Computed values

GaN, Mg–Al complex (MgGa–AlGa), charge 0, spin 1/2, about C1 symmetry, nucleus: Ga with 4 N at 1.90 to 1.96 Å, 1.9 Å from the atom with the most spin; HSE06 (remark: may not be the lowest state of this charge; not fully relaxed; the cell is far too small for this state; the isotropic part lacks core polarization); isotropic hyperfine parameter a(⁶⁹Ga) -35.7 MHz; Ga-69 dipolar hyperfine constant A_dip (A∥ = A_iso + 2A_dip) 1.02 MHz